Computed values

DFT-PBEsol predicts that AuIn2 [Fm-3m] (-0.5% uniaxial strain along [001]) has a density of states within about 0.2 eV of the Fermi level of 0.342 states/eV per atom, a mean Fermi velocity of 11.56 10⁵ m/s, a Drude plasma energy (mean over directions) of 7.384 eV, a Drude plasma energy (in the basal plane) of 7.383 eV, a Drude plasma energy (along c) of 7.386 eV and a resistivity times mean free path, ρλ (mean over directions) of 11.14 10⁻¹⁶ Ω m².

Experimentally, SiO2 (amorphous, fused quartz) has an electron mobility of 20.6 cm²/(V s) (298 K, drift mobility, average over fields of 12 to 211 kV/cm). Experimentally, SiO2 (amorphous, vitreous) has an electron mobility of 20 cm²/(V s) (approximate value). Experimentally, SiO2 (phase not stated) has an electron mobility of 20 cm²/(V s) (300 K). PBEsol on HSE06 bands with spin–orbit coupling gives stishovite (SiO2) an electron mobility at 300 K (mean over directions) of 375.7 cm²/(V s), an electron mobility at 300 K (in the basal plane) of 342.8 cm²/(V s), an electron mobility at 300 K (along c) of 441.4 cm²/(V s), an electron mobility at 300 K (along the stress) of 342.8 cm²/(V s) and an electron mobility at 300 K (across the stress, on average) of 392.1 cm²/(V s).

GFN1-xTB (tight binding) predicts that SnSi3 [P-4m2] (+0.75% biaxial strain in the (001) plane) has a volume of 24 Å³/atom.

DFT-PBEsol gives wurtzite MgS [P63mc] a shear modulus (Hill average) of 17.79 GPa, a Young's modulus (Hill average) of 48.39 GPa, an elastic constant C11 of 84.41 GPa, an elastic constant C12 of 49.73 GPa and an elastic constant C13 of 43.62 GPa.